{"compound": "Pb4SeTeS2", "space_group": "Cmmm", "method": "r2SCAN", "G_VRH [GPa]": 29.11, "Hill-averaged Young's modulus [GPa]": 73.41, "polycrystalline Poisson's ratio ν (Hill average)": 0.261, "longitudinal acoustic velocity (polycrystalline average) [km/s]": 3.413, "aggregate shear-wave velocity V_S [km/s]": 1.941, "elastic Debye temperature θ_D [K]": 207.8}
{"compound": "tetragonal Mo8Ru", "space_group": "I4/mmm, tetragonal", "method": "PBEsol", "V/N [A^3/atom]": 15}
{"compound": "orthorhombic Ag2Rh2Pt5", "space_group": "Imm2, orthorhombic", "method": "r²SCAN+rVV10", "remark": "doubtful: it includes the strain energy of another functional's geometry", "enthalpy of formation [eV atom⁻¹]": 0.1}
{"compound": "monoclinic Ta4W3Mo4", "space_group": "C2/m, monoclinic", "method": "EAM (force field)", "bulk modulus K [GPa]": 247}
{"compound": "Rh8Pt3", "space_group": "C2/m", "system": "Fe substituting for Rh (site 1 of 4), 1 in 24", "method": "r2SCAN", "energy of substitution [eV]": -0.7}
{"compound": "orthorhombic Pt3Sn2(110) surface", "space_group": "Pnma, orthorhombic", "system": "8.9 Å film", "method": "N12", "remark": "doubtful: it includes the strain energy of another functional's geometry", "specific surface energy [J m-2]": 1.2}
{"compound": "cubic MgRhCoSi", "space_group": "F-43m, cubic", "system": "neutral antisite cobalt on the magnesium sublattice, 32-atom cell, from the pure elements", "method": "PBEsol", "E_f [eV]": 1.0}
{"compound": "monoclinic Pd2NiAu3Sn6(100) surface", "space_group": "C2/m, monoclinic", "system": "10.8 Å film", "method": "optB86b-vdW", "remark": "doubtful: it includes the strain energy of another functional's geometry", "specific surface energy [J m-2]": 1.0}